DFT results

Ir1 Na1 Te2 [P-3m1]; SG4; hole effective mass (harmonic mean over directions) 0.467 m_0; Voigt–Reuss–Hill shear modulus 27.49 GPa; Hill Young's modulus E_H 69.72 GPa; C11 124.8 GPa; C12 42.18 GPa
ordered Cd₀.₅Hg₀.₅Se₀.₅Te₀.₅ [Pm]; MS2 (remark: doubtful: it includes the strain energy of another functional's geometry); formation energy -0.3 eV per atom
LiSc2TaO6 [R3]; optPBE-vdW (remark: doubtful); CBM effective mass 3.33 m_0
chalcopyrite zinc tin antimonide, +2.4% biaxial strain in the (001) plane; DFT-HSE06; energy difference ΔE with respect to the unstrained lattice 8.028 meV per atom; average in-plane normal stress (+ tensile, − compressive) 1.856 GPa
V3Rh2Pt [P4/mmm]; DFT-HSE06; volume 13 Å³ per atom
In2 N4 Sc1 Y1 [C2/m], +2.4% biaxial strain in the (001) plane; DFT-r2SCAN; calculated VBM–CBM gap 2.0 eV
Sc2 Se2 Te1 [Immm], +1.5% biaxial strain in the (100) plane; PET-OMat-S (machine-learned potential); energy difference ΔE with respect to the unstrained lattice 3.702 meV per atom; average in-plane normal stress (+ tensile, − compressive) 1.385 GPa
Cu2 Lu1 O4 Sc1 [P-3m1]; HISS+SOC; calculated minimum vertical band gap 4.503 eV
Bi1 Na1 O6 Zr2 [Imm2]; DFT-HSE06; calculated minimum vertical band gap 4.608 eV
titanium nitride (TiN); TPSS; calculated VBM–CBM gap 0.0 eV; vs experiment: band gap 0 eV (rock-salt (B1), a metal, no gap)
ordered Zr₀.₅Ti₀.₅As [P-3m1]; DFT-r2SCAN; volumetric mass density 6.316 g/cc; mean distance to the closest neighbouring atom 2.653 Å; unit-cell edge length a 3.678 Å; c 12.97 Å; mean As-site bond distance (CN = 6) 2.672 Å
Br6 Ca1 In2 Pb1 [R3], +3% uniaxial strain along [0001], other dimensions held; DFT-HSE06; calculated VBM–CBM gap 3.9 eV